Calculated properties

bare monoclinic ZrO2(001), ordered monolayer of C6H6O (R-OH → RO* + H*, R = phenyl, H* on a surface anion), 2.48 molecules per nm², 2 per cell by r2SCAN+rVV10 on rev-vdW-DF2 geometries (remark: this kind of calculation missed its lab check; such changes were mostly too negative; the surface may rebuild to a lower form) -> coating-induced work function change Δφ from the vacuum level shift under flat-band conditions -0.50 eV
pristine (110) facet of Ta, ordered monolayer of the alkyne C20H38 (R-C≡CH → RCC* + ½ H2, R = octadecyl), 1-molecule cell, 4.35 molecules/nm² by r2SCAN+rVV10 on rev-vdW-DF2 geometries (remark: this kind of calculation missed its lab check; such changes were mostly too negative) -> work-function modification Δϕ due to the coating -1.12 eV
clean (100) facet of TiN, ordered monolayer of the phosphonic acid C6H6F9O3P (R-PO(OH)2 → RPO3H* + ½ H2, R = 1H,1H,2H,2H-perfluorohexyl), 2-molecule cell, 3.2 molecules/nm² by rev-vdW-DF2 (remark: this kind of calculation missed its lab check; such changes were mostly too negative) -> work-function modification Δϕ due to the coating 1.53 eV
clean (110) facet of RuAl, ordered monolayer of the phosphonic acid C12H24F3O3P (R-PO(OH)2 → RPO3H* + ½ H2, R = 12,12,12-trifluorododecyl), 1-molecule cell, 3.99 molecules/nm² by r2SCAN+rVV10 on rev-vdW-DF2 geometries (remark: this kind of calculation missed its lab check; r2SCAN+rVV10's magnetism here may be an artefact; such changes were mostly too negative) -> work-function modification Δϕ due to the coating -0.19 eV
pristine (0001) facet of Co, ordered monolayer of the carboxylic acid C13H10O2 (R-COOH → RCOO* + ½ H2, R = biphenyl-4-yl), 2-molecule cell, 4.76 molecules/nm² by BEEF-vdW on rev-vdW-DF2 geometries (remark: this kind of calculation missed its lab check; such changes were mostly too negative) -> work-function modification Δϕ due to the coating -1.66 eV
bare α-Al2O3(1-102), ordered monolayer of the amine C18H39N (R-NH2 → RNH2*, R = octadecyl), 4.11 molecules per nm², 1 per cell by rev-vdW-DF2 (remark: this kind of calculation missed its lab check; such changes were mostly too negative) -> coating-induced work function change Δφ from the vacuum level shift under flat-band conditions -2.17 eV
pristine (111) facet of Ag, ordered monolayer of the alkyne C20H38 (R-C≡CH → RCC* + ½ H2, R = octadecyl), 2-molecule cell, 5.56 molecules/nm² by r2SCAN+rVV10 on rev-vdW-DF2 geometries (remark: this kind of calculation missed its lab check; such changes were mostly too negative) -> work-function modification Δϕ due to the coating -1.65 eV
bare Ir(111), ordered monolayer of the thiol C6H6S (R-SH → RS* + ½ H2, R = phenyl), 4.49 molecules per nm², 2 per cell by optB88-vdW on rev-vdW-DF2 geometries (remark: this kind of calculation missed its lab check; such changes were mostly too negative; noisy by about 0.05 eV) -> work-function modification Δϕ due to the coating -2.02 eV
bare CoSi2(111), ending in a Si-Co-Si trilayer, ordered monolayer of the phosphonic acid C18H39O3P (R-PO(OH)2 → RPO3H* + ½ H2, R = octadecyl), 2-molecule cell, 4.1 molecules/nm² by optB88-vdW on rev-vdW-DF2 geometries (remark: this kind of calculation missed its lab check; such changes were mostly too negative; noisy by about 0.05 eV; a proton has passed between the heads, so the equation gives their average form; includes a rearrangement of the surface) -> work-function modification Δϕ due to the coating -3.08 eV
bare GaN(10-10), ordered monolayer of the sulfonic acid C8H18O3S (R-SO3H → RSO3* + H*, R = octyl, H* on a surface anion), 4.06 molecules per nm², 2 per cell by r2SCAN+rVV10 on rev-vdW-DF2 geometries (remark: this kind of calculation missed its lab check; such changes were mostly too negative) -> coating-induced work function change Δφ from the vacuum level shift under flat-band conditions -0.40 eV
pristine (111) facet of Al, ordered monolayer of the sulfonic acid C8H18O3S (R-SO3H → RSO3* + ½ H2, R = octyl), 1-molecule cell, 3.63 molecules/nm² by rev-vdW-DF2 (remark: this kind of calculation missed its lab check; such changes were mostly too negative; a thicker slab binds a little more weakly) -> work-function modification Δϕ due to the coating -0.84 eV
Ge(111) with a full monolayer of atomic H in atop positions, ordered monolayer of the alkyne C12H5F17 (Ge-H* + R-C≡CH → Ge-CH=CHR*, R = 1H,1H,2H,2H-perfluorodecyl), 2-molecule cell, 3.61 molecules/nm² by r2SCAN+rVV10 on rev-vdW-DF2 geometries (remark: this kind of calculation missed its lab check; such changes were mostly too negative) -> coating-induced work function change Δφ from the vacuum level shift under flat-band conditions 0.78 eV
bare hexagonal La2O3(0001), ordered monolayer of the carboxylic acid C9H18O2 (R-COOH → RCOO* + H*, R = octyl, H* on a surface anion), 2-molecule cell, 2.99 molecules/nm² by BEEF-vdW on rev-vdW-DF2 geometries (remark: this kind of calculation missed its lab check; such changes were mostly too negative; includes a rearrangement of the surface) -> coating-induced work function change Δφ from the vacuum level shift under flat-band conditions -0.75 eV
pristine (111) facet of Pt, ordered monolayer of the alcohol C18H38O (R-OH → RO* + ½ H2, R = octadecyl), 2-molecule cell, 4.28 molecules/nm² by BEEF-vdW on rev-vdW-DF2 geometries (remark: this kind of calculation missed its lab check; such changes were mostly too negative) -> work-function modification Δϕ due to the coating -0.89 eV
clean (100) facet of MgO, ordered monolayer of the alcohol C12H26O (R-OH → RO* + H*, R = dodecyl, H* on a surface anion), 1-molecule cell, 3.79 molecules/nm² by BEEF-vdW on rev-vdW-DF2 geometries (remark: this kind of calculation missed its lab check; such changes were mostly too negative; protons moved, so the layer isn't quite the equation's product) -> coating-induced work function change Δφ from the vacuum level shift under flat-band conditions -0.50 eV
pristine (111) facet of Ni, ordered monolayer of the thiol C10H5F17S (R-SH → RS* + ½ H2, R = 1H,1H,2H,2H-perfluorodecyl), 1-molecule cell, 2.4 molecules/nm² by rev-vdW-DF2 (remark: this kind of calculation missed its lab check; such changes were mostly too negative) -> work-function modification Δϕ due to the coating -0.34 eV
bare WC(0001), ending in W, ordered monolayer of the amine C4H11N (R-NH2 → RNH2*, R = butyl), 2-molecule cell, 5.47 molecules/nm² by rev-vdW-DF2 (remark: this kind of calculation missed its lab check; such changes were mostly too negative) -> work-function modification Δϕ due to the coating -3.07 eV
pristine (0001) facet of Ti, ordered monolayer of the carboxylic acid C7H6O2 (R-COOH → RCOO* + ½ H2, R = phenyl), 1-molecule cell, 3.37 molecules/nm² by BEEF-vdW on rev-vdW-DF2 geometries (remark: this kind of calculation missed its lab check; r2SCAN+rVV10's magnetism here may be an artefact; such changes were mostly too negative; a carboxylate has bent over, and binds through its carbon too; without spin, though the layer may be magnetic) -> work-function modification Δϕ due to the coating -1.12 eV
adsorbate-free wurtzite-structure ZnO(10-10), ordered monolayer of the carboxylic acid C13H26O2 (R-COOH → RCOO* + H*, R = dodecyl, H* on a surface anion), 3-molecule cell, 4.47 molecules/nm² by optB88-vdW on rev-vdW-DF2 geometries (remark: this kind of calculation missed its lab check; such changes were mostly too negative) -> coating-induced work function change Δφ from the vacuum level shift under flat-band conditions -0.56 eV
pristine (001) facet of monoclinic-phase WO3, ordered monolayer of the carboxylic acid C7HF5O2 (R-COOH → RCOO* + H*, R = pentafluorophenyl, H* on a surface anion), 2-molecule cell, 3.69 molecules/nm² by optB88-vdW on rev-vdW-DF2 geometries (remark: this kind of calculation missed its lab check; such changes were mostly too negative; protons moved, so the layer isn't quite the equation's product) -> coating-induced work function change Δφ from the vacuum level shift under flat-band conditions -0.99 eV
clean (10-10) facet of AlN, ordered monolayer of the carboxylic acid C12H24O2 (R-COOH → RCOO* + H*, R = undecyl, H* on a surface anion), 2-molecule cell, 2.59 molecules/nm² by BEEF-vdW on rev-vdW-DF2 geometries (remark: this kind of calculation missed its lab check; such changes were mostly too negative) -> coating-induced work function change Δφ from the vacuum level shift under flat-band conditions -1.37 eV
clean (110) facet of NiAl, ordered monolayer of the carboxylic acid C7H6O2 (R-COOH → RCOO* + ½ H2, R = phenyl), 2-molecule cell, 3.46 molecules/nm² by r2SCAN+rVV10 on rev-vdW-DF2 geometries (remark: this kind of calculation missed its lab check; such changes were mostly too negative) -> work-function modification Δϕ due to the coating -2.08 eV
pristine (100) facet of Cu, ordered monolayer of the carboxylic acid C12H25NO2 (R-COOH → RCOO* + ½ H2, R = 11-aminoundecyl), 2-molecule cell, 4.51 molecules/nm² by optB88-vdW on rev-vdW-DF2 geometries (remark: this kind of calculation missed its lab check; such changes were mostly too negative; noisy by about 0.05 eV) -> work-function modification Δϕ due to the coating -1.51 eV
bare rutile TiO2(110), ordered monolayer of the sulfonic acid C6H6O3S (R-SO3H → RSO3* + H*, R = phenyl, H* on a surface anion), 5.23 molecules per nm², 2 per cell by optB88-vdW on rev-vdW-DF2 geometries (remark: this kind of calculation missed its lab check; sensitive to the slab's thickness; such changes were mostly too negative; not every molecule is bonded to the surface; protons moved, so the layer isn't quite the equation's product) -> coating-induced work function change Δφ from the vacuum level shift under flat-band conditions -0.47 eV
bare (001) face of tetragonal W2N adopting the β-Mo2N structure, ordered monolayer of the carboxylic acid C19H38O2 (R-COOH → RCOO* + ½ H2, R = octadecyl), 1-molecule cell, 5.46 molecules/nm² by optB88-vdW on rev-vdW-DF2 geometries (remark: this kind of calculation missed its lab check; such changes were mostly too negative; noisy by about 0.05 eV) -> work-function modification Δϕ due to the coating -1.51 eV
diamond(111) fully terminated by H, one H per top-layer C atom, ordered monolayer of the alkyne C12H5F17 (C-H* + R-C≡CH → C-CH=CHR*, R = 1H,1H,2H,2H-perfluorodecyl), 1-molecule cell, 2.61 molecules/nm² by rev-vdW-DF2 (remark: this kind of calculation missed its lab check; such changes were mostly too negative) -> coating-induced work function change Δφ from the vacuum level shift under flat-band conditions 0.17 eV
bare θ-TaN(0001), ending in Ta, ordered monolayer of the amine C10H6F17N (R-NH2 → RNH2*, R = 1H,1H,2H,2H-perfluorodecyl), 2.69 molecules per nm², 1 per cell by optB88-vdW on rev-vdW-DF2 geometries (remark: this kind of calculation missed its lab check; such changes were mostly too negative; noisy by about 0.05 eV) -> work-function modification Δϕ due to the coating -1.27 eV
bare β-Ga2O3(010), ordered monolayer of the phosphonic acid C10H6F17O3P (R-PO(OH)2 → RPO3H* + H*, R = 1H,1H,2H,2H-perfluorodecyl, H* on a surface anion), 1-molecule cell, 1.46 molecules/nm² by rev-vdW-DF2 (remark: this kind of calculation missed its lab check; such changes were mostly too negative; protons moved, so the layer isn't quite the equation's product) -> coating-induced work function change Δφ from the vacuum level shift under flat-band conditions -0.33 eV
clean (100) facet of TiC, ordered monolayer of the amine C8H19N (R-NH2 → RNH2*, R = octyl), 1-molecule cell, 5.36 molecules/nm² by rev-vdW-DF2 (remark: this kind of calculation missed its lab check; such changes were mostly too negative) -> work-function modification Δϕ due to the coating -2.58 eV
bare Mo(110), ordered monolayer of the thiol C11H25NS (R-SH → RS* + ½ H2, R = 11-aminoundecyl), 3.58 molecules per nm², 1 per cell by r2SCAN+rVV10 on rev-vdW-DF2 geometries (remark: this kind of calculation missed its lab check; such changes were mostly too negative) -> work-function modification Δϕ due to the coating -2.46 eV
pristine (0001) facet of Ru, ordered monolayer of the thiol C6HF5S (R-SH → RS* + ½ H2, R = pentafluorophenyl), 1-molecule cell, 2.65 molecules/nm² by r2SCAN+rVV10 on rev-vdW-DF2 geometries (remark: this kind of calculation missed its lab check; such changes were mostly too negative; a ring has leant over, and binds through its carbons) -> work-function modification Δϕ due to the coating 0.33 eV
bare Re(0001), ordered monolayer of the phosphonic acid C10H6F17O3P (R-PO(OH)2 → RPO3H* + ½ H2, R = 1H,1H,2H,2H-perfluorodecyl), 2.54 molecules per nm², 1 per cell by BEEF-vdW on rev-vdW-DF2 geometries (remark: this kind of calculation missed its lab check; such changes were mostly too negative) -> work-function modification Δϕ due to the coating -0.34 eV